Computed values

SrBi2Ta2O9(100) grown on Ge(100) by r²SCAN+rVV10 -> ideal work of separation 1.31 J/m², minimum interfacial distance 1.84 Å, dipole potential step across the interface 0.89 eV
Rb2Te(110) grown on HfS3(001) by r²SCAN+rVV10 -> ideal work of separation 0.29 J/m², minimum interfacial distance 3.53 Å, dipole potential step across the interface -1.01 eV
LaCuOS(102) grown on PbZrO3(100) by r²SCAN+rVV10 -> ideal work of separation 1.35 J/m², minimum interfacial distance 2.11 Å, dipole potential step across the interface -0.02 eV
cubic La(100) grown on TaN(10-10) [P-6m2] by r²SCAN+rVV10 -> ideal work of separation 2.44 J/m², minimum interfacial distance 2.42 Å, V_CPD -2.56 eV
Pbam Ca2SnO4(101) on Pm-3m LaAlO3(110) by r²SCAN+rVV10 -> ideal work of separation 1.40 J/m², minimum interfacial distance 1.82 Å, dipole potential step across the interface -1.12 eV
R-3m GaGeTe(0001) on Amm2 BaTiO3(100) by r²SCAN+rVV10 -> ideal work of separation 0.35 J/m², minimum interfacial distance 3.26 Å, dipole potential step across the interface -0.27 eV
AgScO2(0001) grown on BaBiO3(20-1) by r²SCAN+rVV10 -> ideal work of separation 1.83 J/m², minimum interfacial distance 2.04 Å, dipole potential step across the interface -0.18 eV
TiN(001) on Sr-ended SrHfO3(010) (orthorhombic perovskite structure) by r²SCAN+rVV10 (remark: this method failed a lab check: a work of adhesion's change between two substrates) -> ideal work of separation 0.98 J/m², adhesion energy Wad (capped at twice the metal's surface energy) 0.98 J/m², wetting angle 117 degrees
V8N(210) grown on V2AlC(0001) by r²SCAN+rVV10 -> ideal work of separation 5.11 J/m², minimum interfacial distance 2.33 Å, V_CPD -0.71 eV
BiOCl(001) grown on RbHoS2(10-11) by r²SCAN+rVV10 -> ideal work of separation 0.18 J/m², minimum interfacial distance 3.09 Å, dipole potential step across the interface 0.63 eV
CsF(100) grown on Ag3AsS3(11-20) by r²SCAN+rVV10 -> ideal work of separation 0.33 J/m², minimum interfacial distance 2.22 Å, dipole potential step across the interface -1.38 eV
K2Se(110) grown on BiTaO4(010) by r²SCAN+rVV10 -> ideal work of separation 0.83 J/m², minimum interfacial distance 2.55 Å, dipole potential step across the interface 0.61 eV
VH2(111) grown on ZnGeO3(0001) by r²SCAN+rVV10 (remark: this method failed a lab check: work of separation) -> ideal work of separation 0.99 J/m²
YN(100) grown on Ba3MgNb2O9(11-20) by r²SCAN+rVV10 -> ideal work of separation 0.89 J/m², minimum interfacial distance 2.29 Å, dipole potential step across the interface 0.03 eV
P-4m2 HgCdTe2(001) [zincblende (100)] on Pnma YF3(010) by r²SCAN+rVV10 -> ideal work of separation 0.22 J/m², minimum interfacial distance 2.79 Å, dipole potential step across the interface 0.00 eV
Zr5Te4(110) grown on Mg3Sb2(0001) by r²SCAN+rVV10 (remark: this method failed a lab check: work of separation) -> ideal work of separation 0.69 J/m²
Ca2GeO4(010) grown on cubic ZnS(110) by r²SCAN+rVV10 -> ideal work of separation 1.13 J/m², minimum interfacial distance 1.96 Å, dipole potential step across the interface -1.80 eV
Ti(10-10) grown on PdS(001) by r²SCAN+rVV10 (remark: this method failed a lab check: work of separation) -> ideal work of separation 4.57 J/m²
BP(110) grown on AlGaAs2(112) [zincblende (110)] by r²SCAN+rVV10 -> ideal work of separation 1.59 J/m², minimum interfacial distance 2.06 Å, dipole potential step across the interface 0.91 eV
CuZn(110)/ZrSi(210) (FeB structure) interface by r²SCAN+rVV10 -> ideal work of separation 2.59 J/m², adhesion energy Wad (capped at twice the metal's surface energy) 2.59 J/m², wetting angle 53 degrees, interface spacing 1.81 Å
F-43m ZnTe(110) on Pnma GeS(100) by r²SCAN+rVV10 -> ideal work of separation 0.25 J/m², minimum interfacial distance 3.52 Å, dipole potential step across the interface -0.06 eV
P4mm PbTiO3(210) on Fm-3m GeTe(100) by r²SCAN+rVV10 -> ideal work of separation 0.85 J/m², minimum interfacial distance 1.86 Å, dipole potential step across the interface -0.92 eV
NaCl(110) grown on CuInS2(110) by r²SCAN+rVV10 -> ideal work of separation 0.69 J/m², minimum interfacial distance 2.57 Å, dipole potential step across the interface -1.18 eV
P4/mmm TiAlN2(001) [rock salt (100)] on I-42m Cu2CdSnS4(001) by r²SCAN+rVV10 (remark: this method failed a lab check: work of separation) -> ideal work of separation 1.84 J/m²